First-principles data

PBEsol at r2SCAN's lattice predicts that B on C's site next to B on Si's site in 4H-SiC [P63mc] (4H polytype, charge 0, Cs symmetry) has a mean B–C bond length (3 bonds, defect B atom nearest to C) of 1.639 Å and a mean B–Si bond length (3 bonds, defect B atom nearest to Si) of 1.933 Å.